We ran PET-OMat-S (machine-learned potential) on CoNiIn (P3m1) and found that its elastic constant C11 is 222.1 GPa, its elastic constant C12 is 109.9 GPa, its elastic constant C13 is 83.07 GPa, its elastic constant C33 is 241.6 GPa and its elastic constant C44 is 22.00 GPa.
We ran DFT-PBEsol on HfSi₃C₄ (No. 115) (remark: doubtful: the cell is unstable against strain in DFT) and found that its elastic constant C11 is 412.0 GPa, its elastic constant C12 is 41.17 GPa, its elastic constant C13 is 134.1 GPa, its elastic constant C33 is 335.9 GPa and its elastic constant C44 is -24.18 GPa.
When tin(II) sulfide (SnS) (No. 225) (same cell size and shape as GeS) is calculated with DFT-PBEsol, the elastic constant C11 is 344.2 GPa, the elastic constant C12 is 34.33 GPa and the elastic constant C44 is -17.78 GPa.
We ran PET-OMat-S (machine-learned potential) on Cu₃CoN (No. 160) and found that its elastic constant C11 is 151.4 GPa, its elastic constant C12 is 147.6 GPa, its elastic constant C13 is 121.5 GPa, its elastic constant C33 is 200.4 GPa and its elastic constant C44 is 7.87 GPa.
We ran DFT-PBEsol on In₂CuSn (No. 225) (remark: doubtful: the cell is unstable against strain in DFT) and found that its elastic constant C11 is 44.93 GPa, its elastic constant C12 is 65.74 GPa and its elastic constant C44 is -18.89 GPa.
When Ca₂H₃PO₆ (No. 189) is calculated with SevenNet-0 (machine-learned potential) (remark: doubtful: the cell is unstable against strain in DFT), the elastic constant C11 is 101.7 GPa, the elastic constant C12 is 63.69 GPa, the elastic constant C13 is 28.35 GPa, the elastic constant C33 is 99.57 GPa and the elastic constant C44 is 0.14 GPa.
We ran PET-OMAD-S (machine-learned potential) on Ta₃Si₅ (No. 123) and found that its elastic constant C11 is 103.1 GPa, its elastic constant C12 is 271.8 GPa, its elastic constant C13 is 157.7 GPa, its elastic constant C33 is 210.9 GPa and its elastic constant C44 is 71.38 GPa.
When cuprite (copper(I) oxide) is calculated with PET-OMat-S (machine-learned potential), the elastic constant C11 is 100.0 GPa, the elastic constant C12 is 111.0 GPa and the elastic constant C44 is 4.15 GPa. As measured, it has a C11 of 126.1 GPa (cuprite, 293 K), a C12 of 100.3 GPa (pulse-echo) and a C44 of 13.6 GPa (cuprite, 293 K).
We ran PET-OMat-S (machine-learned potential) on FeCoNi₆ (No. 166) and found that its elastic constant C11 is 313.6 GPa, its elastic constant C12 is 148.8 GPa, its elastic constant C13 is 86.46 GPa, its elastic constant C33 is 376.3 GPa and its elastic constant C44 is 20.26 GPa.
When GeHfN₂ (No. 166) is calculated with SevenNet-l3i5 (machine-learned potential), the elastic constant C11 is 343.7 GPa, the elastic constant C12 is 157.2 GPa, the elastic constant C13 is 129.2 GPa, the elastic constant C33 is 176.6 GPa and the elastic constant C44 is -3.00 GPa.
We ran MACE-MPA-0 (machine-learned potential) on MoNi (P4/mmm) and found that its elastic constant C11 is 342.5 GPa, its elastic constant C12 is 185.0 GPa, its elastic constant C13 is 194.3 GPa, its elastic constant C33 is 325.1 GPa and its elastic constant C44 is 83.75 GPa.
When RuSi₂ (No. 225) (same cell size and shape as NiSi₂) is calculated with MACE-MPA-0 (machine-learned potential), the elastic constant C11 is 186.6 GPa, the elastic constant C12 is 269.0 GPa and the elastic constant C44 is 0.40 GPa.